Computed values

GGA-PBEsol run on MgSiAs2 in R-3m, +3% biaxial strain in the (0001) plane finished: lattice strain Δd/d0 of the (0001) planes = -2.445 %
GFN1-xTB (tight binding) run on InGa₅P₆ in P3m1, +1.8% [11̄00]/[112̄0] shear strain finished: total energy per atom referenced to zero strain = 0.798 meV atom⁻¹, shear stress σs = 0.648 GPa
SevenNet-l3i5 (machine-learned potential) run on B2 NbRu finished: formation energy per atom = -0.18 eV/atom
MACE-MPA-0 (machine-learned potential) run on Co₂Te₃ in R3̄ finished: elastic stiffness constant C44 = 36.20 GPa, Hill-averaged Poisson ratio = 0.281, polycrystalline longitudinal elastic wave velocity vl = 3.891 km/s, S-wave velocity of the polycrystalline material = 2.148 km/s, Debye characteristic temperature from elastic data = 258.5 K
WC run on MgHgZnTe3 in P3m1 (remark: doubtful: it includes the strain energy of another functional's geometry) finished: formation energy per atom = -0.30 eV/atom
PBE+rVV10L run on ordered W₀.₅Mo₀.₅S₂ in P6̄m2 finished: average electron effective mass = 0.61 m_e
SCAN run on In₄B₂N₃P₃ in P3m1 finished: density of states within about 0.4 eV of the Fermi energy = 0.178 states/eV per atom
r²SCAN run on Mn₂AlBi₃ in P6̄m2, at 9 gigapascals finished: calculated band gap = 0.00 eV
PET-OMat-S (machine-learned potential) run on ordered Sc₀.₅Al₀.₅N in R3̄m, +2% [112̄0] uniaxial strain finished: total energy per atom referenced to zero strain = 4.112 meV atom⁻¹, axial stress under uniaxial loading (tensile positive) = 6.569 GPa
PET-OMat-S (machine-learned potential) run on Zr4Se3S in Pm-3m finished: atomic volume = 19.9 Å³ per atom
r²SCAN run on Ta₃VO₁₀ in Pm, +2% [100] uniaxial strain finished: atomic volume = 13.6 Å³ per atom
GGA-PBEsol run on Mn3Co6Ga2Sn in P-3m1, -3.6% uniaxial strain along [0001], other dimensions held finished: density of states within about 0.4 eV of the Fermi energy = 0.521 states/eV per atom, largest local spin magnetic moment μ_spin = 2.801 μB, axial stress under uniaxial loading (tensile positive) = -16.86 GPa
PET-OMat-S (machine-learned potential) run on In₂GaAs₃ in Cc finished: energy per atom referenced to the Imm2 atomic arrangement = -2.102 meV atom⁻¹
SevenNet-l3i5 (machine-learned potential) run on CoPd₃Ni₂ in C2/m, -4.5% [001] uniaxial strain finished: total energy per atom referenced to zero strain = 12.45 meV atom⁻¹, axial stress under uniaxial loading (tensile positive) = -5.920 GPa
GGA-PBE run on Pd₂NiPtGe₄ in Pm finished: calculated band gap = 0.00 eV
GGA-PBEsol run on Ni6GeSi in P4/mmm, -3% biaxial strain in the (001) plane, other dimensions held finished: total energy per atom referenced to zero strain = 33.42 meV atom⁻¹, average in-plane stress (tensile positive) = -18.11 GPa
GGA-PBEsol run on CeAl4 in I4/mmm finished: largest local spin magnetic moment μ_spin = 0.521 μB
GGA-PBEsol run on monoclinic WO3 in P21/c, -1.2% biaxial strain in the (100) plane (remark: doubtful: the result may have an error that comes from the set-up or the analysis) finished: longest center-to-vertex distance in the O coordination polyhedron = 2.062 Å
r²SCAN run on LiIn₃ in Pm3̄m, in the unit cell of YIn₃ (remark: doubtful) finished: density of states within about 0.2 eV of the Fermi energy = 0.470 states/eV per atom, Fermi-surface average of vF = 10.43 10⁵ m/s
PET-MAD-S 1.6 (machine-learned potential) run on Zr₂P₂S in P6₃/mmc (remark: doubtful: it relaxed to a cell whose proportions differ from the given one's by over 8%) finished: lowest ω_opt(Γ) (< 0 if imaginary) = 21.57 1/cm
MACE-MPA-0 (machine-learned potential) run on FePtNi₂ in C2/m finished: bulk elastic modulus = 199 GPa
r²SCAN run on Ta₆CN₂ in P312, under biaxial strain of -1.6% in the (101̄0) plane finished: atomic volume = 13.2 Å³ per atom
GFN1-xTB (tight binding) run on GeSi₂C₂ in R3m, at 0.5 gigapascals (remark: doubtful: it relaxed to a cell whose proportions differ from the given one's by over 8%) finished: density of states within about 0.2 eV of the Fermi energy = 0.331 states/eV per atom
r²SCAN run on rock-salt SrS in Fm-3m, +3% uniaxial strain along [001], other dimensions held finished: hole effective mass (harmonic mean over directions) = 0.577 m_e, total energy per atom referenced to zero strain = 8.132 meV atom⁻¹, axial stress under uniaxial loading (tensile positive) = 2.952 GPa